Computed values

Crystal, Symmetry, Case, Method, E_f [eV]
VTaLa₂O₆, P2₁/c, "neutral O vacancy, O-rich", r²SCAN, 5.73